Calculated properties

Crystal  Symmetry  System  Functional  Result  lab value
VNbC2  P-6m2  S substituting for C, 1 in 18  DFT (PBEsol)  cell length a 2.948 Å; c 5.541 Å; ⟨dNN⟩ (dopant site, 6-fold coordination) 2.342 Å; change in average atomic volume 2.034 %  -
Li2TaNbO6  R3  substitutional W impurity at the Nb site (W_Nb), 1-in-4 replacement  DFT (PBE)  cell length a 5.192 Å; c 13.90 Å; ⟨dNN⟩ (dopant site, 6-fold coordination) 1.961 Å; change in average atomic volume -0.265 %  -
WMoO6  P4cc  substitutional Ta impurity at the W site (Ta_W), 1-in-4 replacement  DFT (PBEsol)  cell length a 5.330 Å; c 7.920 Å; ⟨dNN⟩ (dopant site, 5-fold coordination) 1.932 Å; change in average atomic volume 4.386 %  -
1T-TiSe2  P-3m1  -3.6% biaxial strain in the (0001) plane  PBE+D3(BJ)  cell length a 3.357 Å; c 5.980 Å  unstrained TiSe2 (CdI2 type, P-3m1): a = 3.535 Å
InGa2AlSb4  P3m1  -  DFT (PBEsol)  cell length a 4.391 Å; c 14.49 Å; calculated density 5.275 g/cm^3; average nearest-neighbor distance 2.679 Å; minimum distance between any two atoms 2.662 Å  -
ZrSnS3Se  P3m1  -  PBE+D3(BJ)  cell length a 3.678 Å; c 11.78 Å  -
Al2AsSb  R3m  -  DFT (PBE)  cell length a 4.230 Å; c 20.77 Å  -
PbGe3  P63mc  Sb substituting for Pb, 1 in 8  DFT (PBEsol)  cell length a 4.215 Å; c 13.99 Å; ⟨dNN⟩ (dopant site, 4-fold coordination) 2.668 Å; change in average atomic volume -0.165 %  -
InGaN2  P3m1  substitutional Hg impurity at the In site (Hg_In), 1-in-9 replacement  DFT (r2SCAN)  cell length a 3.355 Å; c 5.564 Å; ⟨dNN⟩ (dopant site, 4-fold coordination) 2.240 Å; change in average atomic volume 0.380 %  -
ferroelectric LiTaO3  -  substitutional Ru impurity at the Ta site (Ru_Ta), 1-in-8 replacement  DFT (PBEsol)  cell length a 5.127 Å; c 13.71 Å; ⟨dNN⟩ (dopant site, 6-fold coordination) 1.951 Å; change in average atomic volume -0.883 %  -
Nb2MoCN2  P-6m2  substitutional Ru impurity at the Mo site (Ru_Mo), 1-in-4 replacement  DFT (r2SCAN)  cell length a 2.966 Å; c 8.518 Å; ⟨dNN⟩ (dopant site, 6-fold coordination) 2.291 Å; change in average atomic volume 0.506 %  -
ZrCo2  Fd-3m  -  DFT (PBEsol)  cell length a 6.798 Å  a = 6.901 Å (MgCu2 (C15) type)